Relaxed structures from a DFT study of Sn on Al's site at the threading screw (c-type) dislocation in AlN (P63mc)

They can include metastable forms and reference structures, such as a clean host or a free molecule. Learned potentials proposed many of the starting structures, and made any amorphous part.

The defect in the dipole's cell (Al335N336Sn, charge +1), relaxed in r2SCAN:
672
Lattice="17.0646 -18.8737 2.4891 20.2065 18.8737 -2.4891 0 0 9.9566" pbc="T T T"
N 26.645 11.684 -1.419
N 17.384 11.667 -1.327
N 15.859 14.318 -1.312
N 20.464 11.69 -1.205
N 23.556 11.694 -1.236
N 18.92 14.402 -1.098
Al 14.234 9.876 -1.02
N 22.012 14.403 -1.049
Al 26.672 9.884 -0.874
Al 15.803 7.215 -0.824
Al 17.358 9.875 -0.764
Al 15.808 12.528 -0.819
N 20.457 17.108 -0.795
Al 25.116 7.193 -0.746
Al 20.458 9.884 -0.654
Al 23.563 9.889 -0.691
Al 25.122 12.58 -0.676
Al 17.348 4.5 -0.557
Al 18.903 7.186 -0.647
Al 22.009 7.189 -0.621
Al 18.908 12.579 -0.622
Al 22.014 12.583 -0.574
Al 20.454 4.495 -0.466
Al 23.57 4.494 -0.52
Al 17.357 15.268 -0.511
Al 20.464 15.277 -0.388
Al 18.902 1.808 -0.232
Al 22.014 1.807 -0.222
N 4.913 4.508 -0.11
N 31.18 1.854 0.015
Al 1.803 0.887 0.088
Al 4.899 0.885 0.088
Al 35.961 0.885 0.138
N 7.98 4.616 0.094
Al 14.117 -0.922 0.197
Al 7.941 0.928 0.247
N 9.335 2.075 0.171
N 32.831 4.518 0.217
N 27.98 -2.056 0.292
Al 26.557 -0.914 0.312
Al 32.768 0.936 0.276
N 9.597 7.207 0.402
Al 15.765 -3.578 0.492
Al 25.06 -3.589 0.541
Al 6.453 3.596 0.478
N 11.153 9.891 0.55
N 11.066 -4.5 0.599
N 11.159 4.504 0.586
N 29.794 -4.507 0.707
Al 29.728 -1.479 0.749
Al 11.065 1.5 0.671
N 29.708 4.504 0.687
Al 12.665 -3.526 0.823
Al 7.976 6.347 0.807
N 12.709 7.203 0.76
Al 26.595 -6.361 0.9
Al 31.312 3.539 0.908
Al 9.447 3.771 0.88
N 28.187 7.194 0.882
N 14.26 9.894 0.882
Al 28.084 -3.769 0.976
N 12.874 1.961 1.035
N 26.633 9.879 1.026
N 7.98 -4.483 1.054
N 31.524 -1.96 1.122
N 26.615 4.493 1.125
N 14.282 4.553 1.095
N 15.818 7.207 1.077
N 17.363 9.897 1.135
N 15.807 12.599 1.077
Al 11.131 -6.282 1.178
N 9.564 -1.732 1.22
Al 11.117 6.301 1.166
N 25.081 7.191 1.15
N 20.452 9.894 1.247
N 23.542 9.897 1.209
N 25.092 12.597 1.226
Al 9.573 -8.986 1.319
Al 29.745 -6.319 1.278
N 4.904 -4.475 1.345
N 28.18 1.752 1.286
N 17.346 4.472 1.342
Al 29.78 6.288 1.285
N 18.902 7.181 1.253
N 21.994 7.185 1.28
Al 12.673 8.991 1.32
N 18.908 12.606 1.277
N 22 12.603 1.326
N 20.442 4.473 1.435
N 23.538 4.479 1.382
N 17.357 15.311 1.38
Al 9.566 -3.614 1.509
N 6.431 -1.773 1.526
Al 28.222 8.986 1.467
Al 14.231 11.674 1.479
N 20.454 15.304 1.509
Al 8.018 -6.297 1.55
Al 31.359 -3.677 1.64
N 34.417 -1.748 1.638
N 15.769 1.747 1.577
N 25.06 1.784 1.566
Al 28.202 3.637 1.585
Al 12.703 3.679 1.557
Al 14.237 6.34 1.575
Al 26.659 6.307 1.639
Al 15.792 8.999 1.622
N 3.353 -1.768 1.668
N 18.879 1.768 1.669
N 21.983 1.772 1.679
Al 25.106 8.987 1.718
Al 26.654 11.654 1.665
Al 15.781 14.384 1.741
Al 17.336 6.293 1.812
Al 18.898 8.985 1.8
Al 22.003 8.989 1.834
Al 17.348 11.683 1.75
Al 23.558 11.684 1.842
Al 6.472 -3.607 1.914
Al 15.772 3.604 1.913
Al 20.445 6.292 1.912
Al 23.552 6.298 1.861
Al 20.452 11.684 1.871
N 17.301 -0.93 1.989
N 20.421 -0.923 1.981
N 23.52 -0.926 2.017
N 1.796 0.927 1.989
N 4.901 0.932 1.993
N 35.947 0.934 2.033
Al 25.101 3.62 1.962
Al 18.895 14.38 1.977
Al 22.008 14.378 2.028
Al 3.364 -3.599 2.075
N 14.094 -0.976 2.117
N 7.947 0.943 2.112
Al 18.882 3.6 2.074
Al 21.992 3.603 2.089
Al 7.885 -0.884 2.221
N 26.545 -0.915 2.169
Al 10.671 -0.713 2.203
Al 29.343 0.766 2.24
Al 14.135 0.945 2.185
N 32.746 0.978 2.191
N 18.866 -14.375 2.33
N 18.867 -3.609 2.258
N 21.976 -3.609 2.278
Al 4.897 -0.909 2.334
Al 32.799 -0.937 2.255
Al 17.313 0.91 2.334
Al 26.523 0.92 2.263
Al 20.447 17.07 2.275
N 15.743 -14.372 2.424
N 20.426 -6.294 2.439
N 15.75 -3.617 2.387
N 25.076 -3.61 2.438
Al 1.806 -0.907 2.376
Al 35.969 -0.905 2.378
Al 20.425 0.912 2.368
Al 23.52 0.917 2.358
N 10.978 1.005 2.436
N 6.472 3.623 2.384
N 17.314 -11.686 2.513
N 20.424 -11.679 2.483
N 18.872 -8.989 2.518
N 17.316 -6.298 2.49
N 23.54 -6.301 2.54
N 29.612 -0.957 2.481
N 23.521 -11.647 2.604
N 15.765 -8.999 2.631
N 21.978 -8.978 2.553
N 14.2 -11.672 2.692
N 25.096 -8.998 2.737
N 14.207 -6.337 2.689
N 12.636 -3.68 2.728
Al 15.738 -1.767 2.726
Al 18.863 -1.78 2.664
Al 21.965 -1.779 2.683
Al 3.353 1.783 2.673
N 9.552 3.7 2.739
N 8.023 6.329 2.706
N 26.64 -6.332 2.794
Al 25.035 -1.773 2.814
Al 6.435 1.787 2.772
Al 34.395 1.775 2.788
N 31.287 3.687 2.811
Al 17.317 -15.292 2.874
Al 20.42 -15.294 2.853
N 12.641 -8.989 2.885
Al 20.415 -4.478 2.913
N 28.167 -3.678 2.856
Al 14.212 -15.288 3.046
Al 18.874 -12.596 3.031
N 11.075 -11.675 2.996
Al 17.321 -4.478 2.966
Al 23.504 -4.485 3.002
Al 28.095 -1.795 3.011
Al 9.491 1.854 3.043
Al 4.906 4.485 2.966
Al 15.773 -12.592 3.134
Al 21.967 -12.589 3.078
Al 17.33 -9.897 3.143
Al 20.422 -9.889 3.107
Al 18.875 -7.185 3.07
Al 21.965 -7.18 3.099
N 11.083 -6.3 3.079
N 11.158 6.281 3.067
Al 23.507 -9.875 3.224
N 9.533 -8.987 3.217
Al 15.787 -7.203 3.192
N 29.778 -6.294 3.177
Al 14.239 -4.537 3.174
Al 7.975 4.523 3.225
N 29.735 6.304 3.186
N 12.708 8.977 3.221
Al 14.229 -9.886 3.325
Al 25.056 -7.207 3.282
Al 26.562 -4.528 3.251
Al 12.724 -1.958 3.315
Al 32.894 4.543 3.255
Al 12.671 -12.576 3.381
N 9.424 -3.721 3.378
Al 31.379 1.969 3.397
N 28.191 8.992 3.367
N 14.268 11.671 3.378
Al 26.628 -9.882 3.477
Al 12.678 -7.199 3.476
N 7.957 -6.327 3.451
N 31.306 -3.522 3.534
N 12.67 3.525 3.454
N 28.067 3.734 3.454
N 14.25 6.274 3.469
N 26.607 6.336 3.54
Al 9.563 7.19 3.473
N 15.812 8.975 3.52
Al 11.122 -9.891 3.623
Al 28.178 -7.195 3.591
N 25.081 8.998 3.618
Al 11.12 9.881 3.627
N 17.372 11.678 3.645
N 26.636 11.672 3.565
N 15.848 14.383 3.626
Al 11.1 -4.511 3.664
Al 29.735 -4.519 3.733
Al 11.073 4.496 3.684
N 17.35 6.268 3.711
N 18.909 8.974 3.699
N 21.999 8.984 3.735
N 23.551 11.7 3.742
Al 9.567 -7.205 3.836
N 6.429 -3.573 3.824
N 10.963 -1.369 3.799
N 15.787 3.563 3.803
Al 29.747 4.517 3.754
N 20.446 6.273 3.811
N 23.534 6.281 3.763
Al 12.662 7.187 3.849
N 20.461 11.69 3.773
N 29.609 1.389 3.859
N 25.068 3.586 3.873
N 18.92 14.395 3.88
N 22.015 14.404 3.929
N 3.341 -3.57 3.974
N 18.887 3.572 3.972
N 21.982 3.574 3.989
Al 28.216 7.208 3.952
Al 14.231 9.873 3.961
N 7.904 -0.865 4.069
N 14.125 0.867 4.099
N 26.532 0.9 4.114
Al 14.197 4.485 4.148
Al 26.663 9.88 4.109
Al 15.801 12.565 4.136
Al 7.968 -4.592 4.17
Al 9.287 -2.053 4.203
N 4.881 -0.875 4.234
N 32.777 -0.865 4.173
N 17.309 0.877 4.227
Al 26.606 4.601 4.242
Al 15.778 7.185 4.154
Al 25.089 7.223 4.235
Al 17.345 9.876 4.21
N 20.475 17.105 4.177
Al 31.131 -1.755 4.321
N 1.793 -0.877 4.274
N 35.951 -0.873 4.271
N 20.426 0.881 4.267
N 23.515 0.882 4.26
Al 12.454 1.762 4.253
Al 27.932 2.067 4.266
Al 18.887 7.185 4.328
Al 20.45 9.885 4.324
Al 23.554 9.899 4.288
Al 25.12 12.584 4.303
Al 4.904 -4.501 4.424
Al 17.314 4.491 4.418
Al 21.994 7.195 4.358
Al 18.906 12.576 4.356
Al 22.011 12.586 4.405
Al 20.432 4.497 4.511
Al 23.535 4.509 4.462
Al 17.367 15.262 4.466
N 15.806 -1.823 4.622
N 18.893 -1.809 4.563
N 22.006 -1.807 4.585
N 3.379 1.811 4.573
Al 15.706 1.802 4.597
Al 20.469 15.274 4.586
Al 6.433 -1.806 4.663
N 25.14 -1.796 4.716
Al 34.364 -1.801 4.656
N 6.518 1.81 4.674
Al 18.86 1.807 4.739
Al 25.052 1.832 4.703
N 34.448 1.828 4.683
N 17.311 -15.259 4.774
N 20.424 -15.261 4.754
N 20.433 -4.498 4.814
Al 3.349 -1.806 4.751
Al 21.971 1.812 4.762
N 14.193 -15.253 4.94
N 18.875 -12.578 4.931
N 17.328 -4.506 4.865
N 23.536 -4.502 4.904
N 28.33 -1.646 4.861
N 9.7 1.858 4.9
N 4.938 4.499 4.868
N 15.76 -12.573 5.034
N 21.984 -12.571 4.979
N 17.327 -9.895 5.043
N 20.433 -9.884 5.008
N 18.881 -7.194 4.97
N 21.989 -7.188 5
N 23.537 -9.878 5.123
N 15.787 -7.226 5.091
N 14.265 -4.614 5.07
N 26.571 -4.565 5.144
N 12.912 -2.074 5.148
Al 17.346 -0.881 5.062
Al 20.439 -0.88 5.06
Al 23.544 -0.868 5.106
Al 1.823 0.887 5.066
Al 4.936 0.882 5.077
Al 35.999 0.888 5.104
N 8.057 4.516 5.116
Al 17.313 -17.088 5.179
N 14.21 -9.875 5.223
N 25.094 -7.212 5.18
Al 14.305 -0.926 5.223
Al 26.703 -0.811 5.176
Al 8.13 0.923 5.176
N 31.556 2.072 5.23
N 32.909 4.618 5.152
N 12.651 -12.534 5.271
Al 18.88 -3.576 5.339
Al 32.957 0.934 5.296
Al 18.874 -14.394 5.408
N 26.665 -9.886 5.376
N 12.648 -7.204 5.378
Al 21.969 -3.575 5.358
N 9.61 7.195 5.37
Al 15.773 -14.391 5.503
N 11.09 -9.885 5.524
N 28.226 -7.192 5.494
Al 20.426 -6.277 5.518
Al 15.788 -3.594 5.454
Al 25.029 -3.565 5.521
Al 6.478 3.579 5.473
N 11.156 9.884 5.526
Al 17.332 -11.695 5.591
Al 20.424 -11.689 5.561
Al 18.88 -8.986 5.596
Al 21.97 -8.979 5.634
Al 17.337 -6.285 5.565
Al 23.521 -6.284 5.621
N 11.087 -4.501 5.564
Al 11.183 -1.498 5.65
N 11.179 4.501 5.577
Al 23.509 -11.675 5.692
Al 15.795 -9.001 5.711
N 9.537 -7.198 5.737
N 29.869 -4.531 5.654
Al 29.825 1.501 5.717
N 29.731 4.501 5.655
N 12.705 7.19 5.746
Al 14.236 -11.67 5.765
Al 25.07 -9 5.816
Al 14.266 -6.347 5.783
Al 9.58 3.527 5.802
Al 8.017 6.292 5.777
Al 26.61 -6.33 5.879
Al 12.798 -3.77 5.857
Sn 28.148 -3.411 5.852
Al 31.447 3.774 5.942
N 28.187 7.208 5.853
N 14.262 9.876 5.859
Al 12.678 -8.992 5.963
N 9.374 -1.958 6.015
N 14.269 4.484 6.031
N 15.812 7.184 6.049
N 26.644 9.901 6.008
N 15.85 12.537 6.036
Al 11.124 -11.675 6.082
Al 11.129 -6.299 6.143
N 7.967 -4.549 6.074
N 28.015 1.956 6.08
N 26.609 4.552 6.146
N 25.079 7.211 6.135
N 17.372 9.87 6.108
N 12.683 1.735 6.195
Al 11.114 6.28 6.157
N 18.906 7.173 6.229
N 20.457 9.89 6.226
N 23.545 9.905 6.189
N 25.105 12.609 6.202
Al 9.574 -8.989 6.295
Al 29.744 -6.317 6.277
N 4.903 -4.468 6.323
N 31.28 -1.75 6.257
N 17.347 4.473 6.321
Al 29.778 6.305 6.251
N 21.998 7.182 6.259
Al 12.675 8.98 6.299
N 18.921 12.593 6.258
N 22.009 12.604 6.304
N 20.449 4.469 6.413
N 23.546 4.47 6.362
Al 28.229 8.999 6.445
Al 14.249 11.655 6.448
N 17.391 15.296 6.374
Al 9.544 -3.677 6.536
N 15.818 1.774 6.501
Al 12.681 3.615 6.485
Al 14.231 6.294 6.528
N 20.476 15.303 6.486
Al 8.012 -6.338 6.553
Al 31.354 -3.614 6.585
N 34.462 -1.778 6.56
N 6.48 -1.744 6.559
N 25.122 1.739 6.603
N 18.899 1.769 6.641
Al 28.187 3.681 6.609
Al 26.658 6.344 6.64
Al 15.793 8.979 6.596
Al 26.679 11.688 6.643
N 3.37 -1.765 6.652
N 22.006 1.764 6.664
Al 25.111 9.006 6.701
Al 17.372 11.645 6.728
Al 15.868 14.271 6.743
Al 17.339 6.29 6.79
Al 23.559 6.295 6.84
Al 18.906 8.974 6.778
Al 22.01 8.988 6.813
Al 23.57 11.692 6.82
Al 6.478 -3.602 6.894
Al 15.779 3.607 6.89
Al 25.117 3.606 6.946
Al 20.451 6.287 6.891
Al 20.465 11.679 6.851
N 17.348 -0.929 6.968
N 20.454 -0.924 6.961
N 23.581 -0.935 7.002
N 1.822 0.927 6.967
N 4.944 0.934 6.972
N 35.988 0.932 7.01
Al 18.89 3.599 7.049
Al 18.928 14.368 6.959
Al 22.027 14.379 7.006
N 17.33 -17.059 7.078
Al 3.369 -3.596 7.057
N 26.809 -1.001 7.133
N 14.302 -0.94 7.088
N 8.153 0.98 7.097
Al 22.002 3.598 7.072
N 18.886 -3.61 7.239
Al 8.113 -0.943 7.166
Al 11.575 0.718 7.179
Al 14.363 0.886 7.197
Al 26.759 0.948 7.224
N 32.941 0.94 7.163
N 18.882 -14.374 7.308
N 22 -3.612 7.258
Al 4.935 -0.906 7.317
Al 33.042 -0.875 7.283
Al 30.275 -0.68 7.293
Al 17.353 0.911 7.309
Al 20.448 0.91 7.348
Al 23.564 0.909 7.346
Al 20.487 17.068 7.261
N 15.769 -14.362 7.402
N 20.436 -6.296 7.418
N 15.774 -3.62 7.36
N 25.127 -3.62 7.418
N 11.272 -0.998 7.412
Al 1.825 -0.906 7.354
Al 36.01 -0.907 7.351
N 6.493 3.619 7.368
N 17.326 -11.682 7.491
N 20.437 -11.683 7.462
N 18.88 -8.989 7.497
N 21.989 -8.986 7.533
N 17.327 -6.3 7.466
N 23.55 -6.299 7.521
N 29.91 1.02 7.493
N 23.546 -11.677 7.588
N 15.776 -8.989 7.61
Al 18.894 -1.78 7.647
Al 3.379 1.784 7.648
N 14.224 -11.641 7.665
N 25.103 -9.003 7.713
N 14.224 -6.324 7.683
N 12.694 -3.695 7.716
Al 15.811 -1.784 7.748
Al 22.001 -1.781 7.661
Al 6.507 1.769 7.707
N 9.609 3.682 7.707
N 8.036 6.337 7.669
Al 20.437 -15.295 7.831
N 26.657 -6.332 7.767
Al 25.14 -1.767 7.753
Al 34.463 1.793 7.807
N 31.342 3.702 7.803
Al 17.334 -15.291 7.853
N 12.646 -8.979 7.863
Al 17.337 -4.483 7.941
Al 20.432 -4.48 7.893
N 28.227 -3.674 7.905
Al 4.917 4.478 7.947
Al 14.237 -15.271 8.006
Al 18.883 -12.596 8.01
N 11.088 -11.662 7.985
Al 18.883 -7.186 8.048
N 11.088 -6.275 8.044
Al 23.532 -4.481 7.987
Al 12.755 -1.851 8.02
Al 15.785 -12.583 8.109
Al 21.979 -12.597 8.06
Al 17.337 -9.894 8.123
Al 20.429 -9.891 8.086
Al 21.975 -7.184 8.078
Al 31.395 1.868 8.109
N 11.162 6.3 8.058
Al 23.52 -9.893 8.201
N 9.538 -8.968 8.196
Al 15.799 -7.197 8.179
N 29.786 -6.304 8.174
Al 14.269 -4.521 8.202
Al 8.003 4.535 8.154
N 29.738 6.283 8.151
N 12.712 8.984 8.199
Al 14.24 -9.867 8.305
Al 25.065 -7.212 8.257
Al 26.594 -4.551 8.28
Al 9.52 1.958 8.294
Al 32.921 4.53 8.283
N 28.196 8.981 8.345
N 14.274 11.668 8.347
Al 12.711 -12.522 8.367
Al 12.682 -7.188 8.45
N 7.997 -6.269 8.447
N 9.577 -3.52 8.433
Al 28.174 -1.913 8.427
N 12.824 3.724 8.355
N 14.291 6.328 8.429
Al 26.632 -9.895 8.453
N 31.462 -3.729 8.451
N 28.217 3.527 8.508
N 26.648 6.277 8.535
Al 9.565 7.193 8.456
N 15.824 8.991 8.496
Al 11.125 -9.876 8.604
Al 28.187 -7.205 8.578
Al 11.146 4.509 8.643
N 25.096 8.982 8.598
Al 11.12 9.875 8.607
Al 11.172 -4.494 8.662
N 17.365 6.276 8.693
N 23.551 6.269 8.738
N 18.918 8.972 8.679
N 22.007 8.98 8.713
Al 9.585 -7.185 8.827
Al 29.81 -4.532 8.774
N 6.462 -3.559 8.784
N 11.284 1.375 8.776
N 15.821 3.576 8.8
N 25.106 3.56 8.835
Al 29.815 4.504 8.75
N 20.459 6.27 8.79
Al 12.68 7.2 8.816
N 29.938 -1.373 8.862
N 18.911 3.572 8.948
Al 28.232 7.194 8.941
N 3.364 -3.569 8.955
N 14.345 0.868 9.044
N 22.007 3.57 8.969
Al 8.05 -4.483 9.128
N 8.122 -0.862 9.081
N 32.989 -0.872 9.12
N 26.76 0.849 9.135
Al 14.28 4.591 9.148
Al 9.79 -1.762 9.237
N 4.94 -0.873 9.21
N 36.009 -0.874 9.25
N 17.369 0.877 9.208
N 20.459 0.879 9.246
N 23.575 0.873 9.238
Al 12.96 2.054 9.18
Al 26.686 4.495 9.2
Al 31.62 -2.062 9.27
N 1.825 -0.877 9.252
Al 28.412 1.782 9.308
Al 4.936 -4.49 9.399
N 18.868 -1.808 9.546
N 3.352 1.813 9.546
Al 6.541 -1.799 9.579
N 15.729 -1.808 9.649
N 21.983 -1.812 9.559
N 25.078 -1.827 9.648
N 6.441 1.826 9.603
Al 15.816 1.808 9.638
Al 25.167 1.805 9.622
N 20.437 -15.261 9.73
Al 3.39 -1.804 9.723
Al 34.473 -1.81 9.701
N 34.37 1.813 9.708
N 17.323 -15.259 9.754
N 17.306 -4.497 9.843
N 20.427 -4.497 9.792
N 14.213 -15.25 9.911
N 18.877 -12.575 9.91
N 18.872 -7.19 9.95
N 23.541 -4.507 9.885
N 12.546 -1.855 9.877
N 15.764 -12.567 10.01
N 21.988 -12.576 9.959
N 17.321 -9.885 10.022
N 20.43 -9.883 9.986
N 21.983 -7.189 9.977
Al 20.424 -0.882 10.037
N 23.534 -9.883 10.097
N 15.763 -7.196 10.076
N 14.187 -4.514 10.092
Al 17.31 -0.879 10.051
Al 23.52 -0.881 10.069
Al 17.338 -17.087 10.16
N 14.207 -9.87 10.204
N 25.083 -7.231 10.153
N 26.605 -4.611 10.162
N 12.665 -12.544 10.266
N 12.634 -7.194 10.347
Al 18.869 -3.576 10.316
Al 21.97 -3.578 10.335
Al 18.883 -14.392 10.386
N 26.664 -9.888 10.355
Al 15.783 -14.384 10.477
Al 20.426 -11.689 10.539
N 11.089 -9.885 10.502
N 28.222 -7.208 10.477
Al 17.326 -6.277 10.548
Al 20.422 -6.276 10.496
Al 17.332 -11.689 10.569
Al 18.877 -8.983 10.575
Al 21.969 -8.98 10.609
Al 23.519 -6.289 10.595
Al 23.515 -11.678 10.661
Al 15.785 -8.983 10.691
N 9.541 -7.191 10.724
Al 14.242 -11.667 10.752
Al 25.065 -9.009 10.793
Al 14.226 -6.292 10.755
Al 12.675 -8.982 10.941
Al 11.126 -11.678 11.055
N 17.301 -17.062 12.061
